First-principles data

RPBE ΔSCF on r²SCAN+rVV10 geometries predicts that a C atom (bonded to O and Co) of intact adsorbed Co(CO)3(NO) on uncovered (111) face of copper (coverage 1.14 per nm²) (remark: not checked against measurements) has a C 1s CLS with the bare substrate's work function added, vs. gaseous Co(CO)$_3$(NO) (C site bonded to O and Co) of -2.79 eV.
DFT-r2SCAN gives TiSi2 (P6222) (C40 structure, in shear on (0001) along [01-10], other stresses relaxed) a τ$_{true}$ at shear strain γ = 1.4% of 1.42 GPa, a τ$_{true}$ at shear strain γ = 3.5% of 3.50 GPa, a τ$_{true}$ at shear strain γ = 7% of 6.79 GPa, a τ$_{true}$ at shear strain γ = 10.5% of 9.59 GPa, a τ$_{true}$ at shear strain γ = 14% of 11.5 GPa and a τ$_{true}$ at shear strain γ = 17.5% of 12.7 GPa.
DFT-r2SCAN gives a Fe substitutional on Nb (Fe$_{Nb}$) in NbSi$_2$ (niobium disilicide) (P6$_2$22) (rich limits set by the pure elements or spontaneous vacancies, ignoring other compounds) (remark: not checked against measurements) a dissolution energy of Fe from bulk Fe (Nb-rich) of 2.41 eV and a dissolution energy of Fe from bulk Fe (Si-rich) of 0.80 eV.
LAK on r²SCAN+rVV10 geometries predicts that HfS$_2$ (P-3m1) with N replacing 1.04% of the S atoms, i.e. 3.1×10²⁰ N atoms per cm³ (bulk layered crystal, periodic array of neutral dopants, at the undoped r2SCAN+rVV10 lattice, no spin-orbit coupling) (remark: not checked against measurements) has a p/N$_A$ of 1.
PBEsol (partly with r²SCAN force constants) + T-matrix gives Sc on Si's site in beta-Si3N4 (P63/m) (charge -1) (remark: not checked against measurements; the defect's scattering is probably a little low; a charged defect's resonance can depend on the cell's size; this method makes the pure crystal's conductivity far too high) a lowest resonant phonon-scattering frequency, sharp or broad, from the scattering phase shifts of 4.7 THz.
HSE06 on r²SCAN+rVV10 geometries predicts that zinc blende AlN co-doped with 8.33% Sr and 8.33% Ge on the cation sites (stress-free, one quasi-random Al40Sr4Ge4N48 cell) (remark: this method missed its lab check) has a theoretical energy gap (counting any defect levels) of 3.3 eV.
r²SCAN with a full core hole gives an O atom (neighbours In at 2.03 Å (which has 5 O), In at 2.04 Å (5 O), In at 2.16 Å (6 O); 3.88 Å from the defect) at an O vacancy (charge 0; the missing O was bonded to 1 In and 2 Ga; nearest metals In at 1.4 Å, Ga at 1.8 Å, Ga at 2.3 Å, In at 3.5 Å and In at 3.5 Å) in amorphous In-Ga-Zn oxide (In:Ga:Zn = 3:1:1) (1 eV broadening, energy scale calibrated to ZnO's measured peak) (remark: not checked against measurements; a learned potential made the glass; it may ionize in a larger cell) an oxygen K-edge photoabsorption cross section at peak 1 of 3 of 0.85 Mb, an O K-edge XAS peak cross-section (peak 2 of 3) of 0.68 Mb and a σ$_{peak}$ (O K-edge XAS, peak 3 of 3) of 0.46 Mb.
HSE06 on r²SCAN+rVV10 geometries gives the P21/c monoclinic phase of HfO$_2$ with Al dopants on 9.38% of cation sites and V co-dopants on 9.38% (stress-free, one quasi-random Hf26Al3V3O64 cell) (remark: not checked against measurements) a relative energy with respect to the ferroelectric Pca2_1 phase of -73.5 meV per formula unit.
transition-state theory on r²SCAN+rVV10 gives the reaction O-WF5* + glycol → O-WF4(OCH2CH2OH)* + HF (co-reactant's ligand exchange; following O-H* + WF6 → O-WF5* + HF; the grafted W is bonded to one O of the surface) on OH-terminated α-cristobalite SiO$_2$(101) with 4.9 OH nm⁻² as single silanols (1.63 nm² cell) (remark: this method missed its lab check on barriers) a log_10 k(400 °C) for barrier crossing by the adsorbed reactant (k in s⁻¹) of 5.9.
HSE06 on r²SCAN geometries gives an O atom (bonded to 4 Zn; 3.11 Å from the defect) at an O vacancy holding one H (charge +1; as H on metal; the missing O was bonded to 2 Ga and 2 Zn; nearest metals Ga at 1.8 Å, Ga at 2.1 Å, Zn at 2.4 Å, Zn at 2.4 Å and Zn at 3.5 Å) in amorphous Ga-Zn oxide (Ga:Zn = 1:1) (remark: such values missed their lab check; a learned potential made the glass) a NQCC C_Q for ¹⁷O of -1.20 MHz.
TASK on r²SCAN geometries predicts that InP (space group F-43m) doped with As to 1.2×10²¹ cm⁻³ (6.25% substitution of P) (periodic array of neutral dopants, at the undoped r2SCAN+rVV10 lattice, no spin-orbit coupling) (remark: not checked against measurements) has an electron–dopant scattering potential (rms matrix element × cell volume) for states 1.07 Å⁻¹ apart and 0.81 eV from the band edge of 4 eV Å³.
transition-state theory on PBEsol predicts that a single Mn adatom at a close-packed step of Rh(100) (remark: the same calculation in r2SCAN+rVV10 missed its lab check on barriers) has a hopping rate per path along the step edge, at its foot, at 25 °C of 3900 s⁻¹, a hopping rate per path along the step edge, at its foot, at 100 °C of 260000 s⁻¹, a hopping rate per path along the step edge, at its foot, at 250 °C of 3e+07 s⁻¹ and a hopping rate per path along the step edge, at its foot, at 400 °C of 4.3e+08 s⁻¹.
HSE06 on r²SCAN+rVV10 geometries predicts that wurtzite GaN with Lu on 33.3% of the cation sites ((0001) film at +1% biaxial strain, one quasi-random Ga32Lu16N48 cell, lowest unconstrained path found for polarization reversal in 48 formula units) (remark: not checked against measurements) has a polarization switching barrier of 61.7 meV per formula unit.
HSE06 on r²SCAN+rVV10 geometries predicts that 2H-MoS2 (P63/mmc) with N on 2.08% of the S sites (7.7×10²⁰ cm⁻³) (bulk layered crystal, periodic array of neutral dopants, at the undoped r2SCAN+rVV10 lattice, no spin-orbit coupling) (remark: not checked against measurements; its carriers are neither clearly free nor bound) has a ΔE$_{CBM}$ (doped minus undoped, host cores aligned) of 0.066 eV, a Bloch spectral weight of the CB edge of 95 % and a fraction of the conduction band edge state on nitrogen of 0.3 %.
r²SCAN+rVV10 predicts that Pca2₁ Hf$_{0.5}$Zr$_{0.5}$O$_2$ with Y on 12.5% and Mo on 6.25% of the cation sites (stress-free, one quasi-random Hf13Zr13Y4Mo2O64 cell) has an orientationally averaged static dielectric constant, clamped cell of 24.7, a long-axis (a) static dielectric constant, strain-clamped of 20.2, an ε$_b$ at fixed strain (static) of 27.0 and an ε$_{33}$^S (static, polar axis c) of 26.9.
optB88-vdW//rev-vdW-DF2 predicts that the reaction Al(N(CH3)2)2(iPr-amd)* → Al(N(CH3)2)(iPr-amd)* + N(CH3)2* on Al/Cu-terminated θ-CuAl2(101) (iPr-amd: N,N'-diisopropylacetamidinate) (remark: the same calculation in rev-vdW-DF2 missed its lab check) has an E$_{TS}$ − E$_{IS}$, with the adsorbed reactant as initial state of 0.22 eV and a transition-state energy referenced to the vapor-phase reactant of -1.91 eV.
HISS gives an O vacancy with 2 N in place of 2 O beside it near the interface of amorphous HfO2 on monolayer WSe2 (2.0 Å into the amorphous HfO2 from interface 1) (remark: one site in one model; shallow levels aren't counted; the defect moves or rebonds away from this site; a nearby site is lower; a lower state of another sort isn't counted; includes a wider rearrangement of the stack) an equilibrium charge state at E$_F$ = E$_{VBM}$ of monolayer WSe$_2$ of 1 e and a most stable charge state for E$_F$ at the CBM of single-layer WSe$_2$ of 0.00 e.
r²SCAN+rVV10 gives zinc blende ZnO co-doped with 16.7% Na and 16.7% Ga on the cation sites (stress-free, one quasi-random Zn32Na8Ga8O48 cell) an average AIM (Bader) charge of Zn of 1.27 e, an average AIM (Bader) charge of Ga of 1.90 e, an average AIM (Bader) charge of Na of 0.85 e and an average AIM (Bader) charge of O of -1.31 e.
RPBE//rev-vdW-DF2 gives CH3CH2O adsorbed on Mo(110) precovered with 8.9 Cl per nm² (1.12 nm² cell) (remark: the same calculation in rev-vdW-DF2 missed its lab check on clean surfaces; the layer rearranges into a higher form than its reference, and a lower one may exist) a formation energy (gas-phase references: CH$_4$, H$_2$O, H$_2$) of 2.76 eV and a change in adsorption energy relative to the clean surface (positive = weaker binding) of 1.80 eV.
PW6B95-D3(BJ)//ωB97X-D3(BJ) gives the gas-phase reaction Mo(MeCp)(CO)2(NO) + Si(NH2)4 → Mo(NHSi(NH2)3)(CO)2(NO) + MeCpH (second reactant: a molecular model of an amino group; surface modeled: silicon nitride; MeCpH: 1-methylcyclopentadiene) (remark: not checked against measurements; the new group bends back onto the metal, which a surface may not allow) a ΔH of reaction at 298 K of 103.3 kJ/mol.
HSE06 on r²SCAN geometries predicts that an O atom (bonded to 2 In and 1 Zn at 1.95 to 2.12 Å) in amorphous In-Ga-Zn-O (In:Ga:Zn = 2:1:3) (defect-free, quenched sample 3) (remark: such values missed their lab check; a learned potential made the glass) has a NQCC C_Q for ¹⁷O of 5.08 MHz.
optB86b-vdW on r²SCAN geometries gives vacancy-mediated Na diffusion in Os (osmium) (P6$_3$/mmc) (on Os's site, paired with a vacancy of Os) (remark: not checked against measurements) a migration energy in the (001) plane of 2.93 eV, an upper bound on the migration barrier for three-dimensional diffusion of 3.04 eV, a highest transition-state energy among the impurity hops, referenced to the ground-state impurity–vacancy complex of 0.70 eV and a solute–vacancy binding energy (positive = attractive) of 0.44 eV.
DFT-r2SCAN gives the V_Ni–F complex in NiSi$_2$ (nickel disilicide) (Fm$\bar{3}$m) (F next to 2 Si, one Si atom moved from its own site to a site of Ni) a Bader charge on F of -0.97 e and a F Bader volume of 10.7 Å3.
DFT-r2SCAN gives an K atom inserted into amorphous W$_{50}$Si$_{20}$N$_{30}$ (relaxed from the largest voids, mean over sites) (remark: not checked against measurements; a learned potential made the glass) an incorporation energy with respect to bulk K of 2.84 eV.
PBEsol (partly with r²SCAN force constants) + T-matrix gives interstitial W in wurtzite AlN (P63mc) (neutral) (remark: not checked against measurements; from a small supercell, whose images affect the defect strongly) a lowest resonant phonon-scattering frequency, sharp or broad, from the scattering phase shifts of 4.5 THz.
binary-encounter-Bethe (BEB) theory on G0W0 levels//ωB97X-D3(BJ) predicts that gaseous GaH(AsH3) (name: (arsine)hydridogallium) (remark: this method missed its lab check) has a total electron ionization (EI) cross-section maximum of 10.1 Å².
DD-RSH-CAM predicts that an Ir substitutional on Ge (Ir$_{Ge}$) in GeSi$_3$ (P$\bar{4}$m2) (an ordered alloy) (remark: this method missed its lab check on levels) has an E$_{ZPL}$ (hole capture, initial charge 0) of 0.44 eV, a structural relaxation energy after a defect of charge 0 captures a hole of 0.13 eV, a mean phonon energy E$_{ph}$ for capture of a hole by the 0 charge state of 31 meV, a lower-bound estimate of the Huang–Rhys parameter S for hole trapping in charge state 0 of 4.2, a classical activation energy for non-radiative capture of a hole by the defect with charge 0 of 0.19 eV and a peak photon energy emitted if hole capture by the 0 charge state is radiative of 0.31 eV.
RPBE on PBEsol geometries predicts that Nb on Pt's site at the 1/2⟨110⟩ edge dislocation in Pt (Fm-3m) (Burgers vector 1/2⟨110⟩, line along ⟨112⟩, glide plane (111), one defect per 9.6 Å of line) (remark: the same calculation in r2SCAN missed its lab check in other metals) has a segregation energy to the dislocation, sign chosen so that positive means attraction of 0.06 eV.
TASK on r²SCAN geometries gives Ge-site-doped SiGe (F-43m) with 3.7×10²⁰ Mn atoms per cm³ (1.56% of that sublattice) (ordered alloy, periodic array of neutral dopants, at the undoped r2SCAN lattice, no spin-orbit coupling) (remark: not checked against measurements) a theoretical band gap E$_g$ of the undoped host of 1.106 eV.
HSE06 on r²SCAN geometries predicts that substitutional Sn on the Cd site at the Te-core 30° Shockley partial in CdTe (cadmium(II) telluride) (F$\bar{4}$3m) (Burgers vector 1/6⟨112⟩, line along ⟨110⟩, glide plane (111), lowest core structure found, one defect per 18.5 Å of line) (remark: not checked against measurements) has a ground-state charge of the core-segregated defect, Fermi level 57% of the gap above the valence band edge of 2 e, a lowest-formation-energy charge state in the bulk crystal, E$_F$ − E$_V$ = 57% of E$_g$ of 1 e, a charge transition level ε(+2/+1) in the bulk, relative to the VBM of 0.66 eV and a charge transition level ε(+1/0) in the bulk, relative to the VBM of 0.90 eV.
RPBE//r²SCAN+rVV10 gives the reaction Si3H8(g) → Si3H7* + H* (dissociative adsorption) at facing atoms of two dimer rows (bare Si and bare Si) on bare Si(001)-2×1 surface (2.36 nm² cell) (remark: not checked against measurements) an adsorption energy of the reactant before it reacts (negative values mean binding) of 0.19 eV and a reaction energy relative to the separated reactants of -1.32 eV.
DFT-r2SCAN gives an O atom (bonded to 3 Ga; 2.94 Å from the defect) at an O vacancy (charge +2; the missing O was bonded to 3 Ga; nearest metals Ga at 1.8 Å, Ga at 2.1 Å, Ga at 2.4 Å, Ga at 2.8 Å and Ga at 3.3 Å) in Ga$_2$O$_3$ in the amorphous phase (remark: such values missed their lab check; a learned potential made the glass; the structure isn't a minimum in HSE06; includes a lasting rearrangement of the glass; the sign means little, as η is near 1) a NQCC C_Q for ¹⁷O of 4.58 MHz and an asymmetry parameter η of the electric field gradient tensor of 0.94.